ωB97X-D3(BJ) predicts that the gas-phase reaction SiCl$_{4}$ + H$_{2}$O$_{2}$ → SiCl$_{3}$OOH + HCl has an interatomic distance R(Si-O) of the newly created bond in the first product of 1.66 Å, a MBO(Si–O) for the new bond in the first product of 1.26, a Hirshfeld charge of Si in the first product of 0.39 e, a d(H–Cl) of the new bond in the second product of 1.28 Å and a Mayer bond order of the new H-Cl bond in the second product of 0.99. r²SCAN predicts that an extra Co atom in organosilicate glass (SiCOH) with two methyl groups to three Si (charge 0, mean over cells) (remark: the glass is a bond-switching model) has a QTAIM charge of Co at the start of migration of 0.94 e, a total magnetisation at the starting point of the migration path of 3 Bohr magnetons, a nearest-neighbour distance of Co in the initial state of migration of 1.57 Å and an E$_{strain}$ of the glass (initial state of migration) of 5.11 eV. optB88-vdW//rev-vdW-DF2 predicts that the reaction CO2* → CO* + O* on Ru/Si-terminated CsCl-type RuSi(110) (remark: not checked against measurements) has a ΔE$_{rxn}$ (species adsorbed separately) of -1.07 eV. ωB97M-V/SMD//B3LYP-D4 predicts that the first intermediate in the aqueous cleavage of the Si-Si bond of Si(SiH3)(OH)F-SiH3 (a cluster model of silicon) by F⁻ (3 further explicit waters, etchant at 1 mol/L, associative path; at this point: adduct) has a Si-Si WBO (bond to leaving group) of 0.91, an IAO partial charge of the central Si of 1.18 e and an IAO-derived partial atomic charge on the Si being displaced of 0.28 e. rev-vdW-DF2 gives the reaction CH3CH(CH3)NCHCHNH* → CH3CH(CH3)NCHCHN* + H* on Ni/Si-terminated NiSi(111) (remark: this method missed its lab check) a TS energy vs. gas-phase reactant of -2.34 eV. harmonic transition-state theory on RPBE//rev-vdW-DF2 gives the fragmentation of surface-bound Al(CH$_{3}$CH(CH$_{2}$)CH$_{3}$)Br into AlBr and CH$_{3}$CH(CH$_{2}$)CH$_{3}$ adsorbates on the aluminum-terminated (110) facet of Al$_{3}$Ta (remark: the surface itself rearranges) a log10 of the reverse rate constant in s⁻¹ at 300 °C, per site at unit coverages of 8.4. HISS gives a pair made of C-site Cl and the C vacancy in 4H-carborundum (hh configuration (hexagonal C site + hexagonal C site), total magnetic moment 1 μB for q = +2 and 0 μB for q = +1, metastable configuration for q = +2) (remark: such values missed their lab check) a lattice relaxation energy in charge state +2, starting from the relaxed structure of charge state +1 of 0.57 eV, a Huang-Rhys parameter for charge state +2, from the relaxed geometry of charge state +1 of 12, a ħΩ (charge +2, +2/+1 configuration coordinate) of 41 meV, a lattice relaxation energy in charge state +1, starting from the relaxed structure of charge state +2 of 0.60 eV, a Huang-Rhys parameter for charge state +1, from the relaxed geometry of charge state +2 of 12 and a ħΩ (charge +1, +2/+1 configuration coordinate) of 46 meV. scalar-relativistic r2SCAN predicts that a two-atom system of uncharged H and Si in free space (positive sign corresponds to δ+ on Si, lowest electronic state obtained) has a μ at 0.25 Å separation of 0.01 D, a μ at 0.3 Å separation of 0.05 D, a μ at 0.35 Å separation of 0.10 D, a μ at 0.4 Å separation of 0.14 D, a μ at 0.45 Å separation of 0.17 D and a μ at 0.5 Å separation of 0.18 D. CCSD(T)//ωB97X-D3(BJ) gives the gas-phase electron-impact dissociative ionization PbOF + e⁻ → F⁺ + PbO + 2e⁻ (remark: not checked against measurements) a minimum energy thermochemically required for the reaction at 0 K of 19.91 eV. HSE06 predicts that near-interface H interstitial in the m-HfO$_{2}$(001)/a-SiO$_{2}$ stack (depth of 6.3 Å in amorphous SiO$_{2}$ from interface 1, 1 O neighbor(s) in charge state +1, 1 Si neighbor(s) in charge state -1) (remark: one site in one model; its depth differs with its charge; this method missed its lab check) has an effective Hubbard correlation energy U of the defect at charge 0 of -1.27 eV. ωB97M-V//r2SCAN+rVV10 predicts that the reaction N-H* + SiMe3(OMe) → N-SiMe3* + MeOH (first ligand exchange) on beta-Si$_{3}$N$_{4}$ (0001) surface, 6.0 NH$_{2}$/nm² + 6.0 NH/nm² (A = 1.50 nm² per surface cell) (remark: r2SCAN+rVV10 missed its lab check on barriers) has an activation energy with respect to the adsorbed reactant of 1.47 eV, an apparent activation energy (TS relative to the separated reactants) of 0.96 eV, a backward barrier from the adsorbed products of 1.06 eV and an overall energy barrier including desorption (largest rise from any state to a later one) of 1.47 eV. PBEsol at r2SCAN's lattice gives a pair made of O-site C and O-site C in monoclinic zirconium(IV) oxide in P2$_{1}$/c (q = 0, at one 4-coordinate O site and one 3-coordinate O site, point group C1) a C-C bond distance at the defect site of 1.376 Å. r2SCAN+rVV10 gives a 2-atom Bi cluster on Si(111), with one H on each top Si atom (lowest form found, unreacted with the surface) (remark: this method missed its lab check) a binding energy per atom relative to free atoms (positive = bound) of 1.24 eV. optB88-vdW//r2SCAN+rVV10 gives tricarbonyl(trimethylenemethane)ruthenium adsorbed on a full inhibitor layer of benzotriazole (bound by benzotriazole → C6H5N3*; 1.9 per nm²) on bare Ru(0001) (1.57 nm² cell) (remark: not checked against measurements) an energy change on adsorption of the intact molecule (negative if bound) of -0.88 eV. LC-ωPBE-D3(BJ)/SMD//B3LYP-D4 gives the reaction in which H$_{2}$O$_{2}$ in water oxidizes the germanium–silicon bond of the SiGe model cluster Ge(SiH$_{3}$)(OH)$_{2}$-SiH$_{3}$ (3 extra explicit H2O, [etchant] = 1 M, multistep oxidation pathway) (remark: this method missed its lab check; ωB97M-V's barriers for Ge and SiGe are far above those from measured etch rates) a ΔG‡ at 25 °C (maximum rise in G from the reactants or any prior minimum) of 110.6 kJ/mol and a log10 of the Eyring rate constant per bond (s⁻¹) at 25 °C and 1 M etchant of -6.6. ωB97X-D3(BJ) predicts that the gas-phase reaction InF$_{3}$ + N$_{2}$H$_{4}$ → In(NH$_{2}$NH)F$_{2}$ + HF has an In–F bond distance (reacting bond, first reactant) of 1.92 Å, a first-reactant Mayer bond order for the In–F bond that undergoes reaction of 0.91, an atomic charge of In in the first reactant from Hirshfeld population analysis of 0.99 e, a bond distance d(H–N) (reactant 2, reacting bond) of 1.02 Å and a second-reactant Mayer bond order for the H–N bond that undergoes reaction of 0.99.